Calculated properties

We ran PBE+MBD on phosphorus trichloride (space group Pnma) (scheme: MBD, parts: molecules) and found that its V_atom (PBE+MBD) is 31.38 A^3/atom and its lattice energy (PBE+MBD) is 31.8 kJ/mol.